Computed values

Crystal & Space group & Method & net magnetic moment μ [μB/atom] \\
\hline
monoclinic CaSnBr$_{4}$ & P2$_{1}$/m & r2SCAN+rVV10 & 0.00 \\
monoclinic MgSnO$_{2}$(OH)$_{2}$ & P2$_{1}$ & r2SCAN+rVV10 & 0.00 \\
trigonal YAg$_{2}$BiSe$_{4}$ & P3m1 & r2SCAN+rVV10 & 0.00 \\
orthorhombic LiFeO$_{2}$ (lithium iron(III) oxide) & Pmmn & r²SCAN & 0.00 \\
LuBrF2 & Cmcm & HSE06+D3 & 0.00 \\
Al2Se3 & P1 & HSEsol & 0.00 \\
Ni3TeO6-type Mn$_{2}$ScSbO$_{6}$ & - & r2SCAN+U & 0.00 \\
HfZrN2 & R-3m & r²SCAN & 0.00 \\
orthorhombic Zr$_{5}$Sn$_{2}$Sb$_{2}$ & Cmcm & r²SCAN & 0.00 \\
Y12Mg3Pd2 & I4/mmm & r²SCAN & 0.12 \\
rhombohedral NaZn$_{4}$Bi$_{3}$ & R-3m & PBE & 0.00 \\
monoclinic ordered Li$_{4}$Sn$_{0.5}$Si$_{0.5}$ & C2/m & r²SCAN & 0.00 \\
tetragonal K$_{2}$CuF$_{4}$ (potassium tetrafluorocuprate(II)) & I4/mmm & r2SCAN+rVV10 & 0.14 \\
Na4GeO4 & P-43m & PBEsol & 0.00 \\
orthorhombic MnPd$_{2}$F$_{6}$ & Pnnm & r2SCAN+U & 0.00 \\
Y3FeCrN5 & Imm2 & r²SCAN & 0.00 \\
orthorhombic ordered W$_{0.5}$Mo$_{0.5}$Te$_{2}$ & Pmn2$_{1}$ & r2SCAN+rVV10 & 0.00 \\
rhombohedral PtTe & R-3m & r2SCAN+rVV10 & 0.00 \\
Na2Fe(SO4)2 & C2/c & r²SCAN & 0.00 \\
orthorhombic BaIn$_{2}$ & Imma & PBEsol & 0.00 \\
Li2Be9H20 & I-4 & r²SCAN & 0.00 \\
hexagonal LuAuSi & P-6m2 & PBE & 0.00 \\
tetragonal ScOF (scandium oxyfluoride) & I-4m2 & HSE06 & 0.00 \\
tetragonal CoZnGe$_{2}$ & P4$_{2}$/mnm & r²SCAN & 0.24 \\
hexagonal BaCrSe$_{3}$ & P6$_{3}$/mmc & r2SCAN+rVV10 & 0.00 \\
tetragonal Ga$_{2}$TeSe$_{2}$ & I4$_{1}$md & HSEsol & 0.00 \\
rhombohedral LaB$_{8}$ & R-3m & PBE & 0.00 \\
K2SnS3 & Cmc21 & r²SCAN & 0.00 \\
triclinic CsNbO$_{3}$ (cesium niobate) & P-1 & r²SCAN & 0.00 \\
monoclinic Ba$_{2}$Hg$_{3}$O$_{4}$I$_{2}$ & C2/m & r²SCAN & 0.00 \\
tetragonal HgZrTeO$_{6}$ & P4$_{2}$nm & r2SCAN+rVV10 & 0.00 \\
orthorhombic TaVAl & Cmcm & r²SCAN & 0.00 \\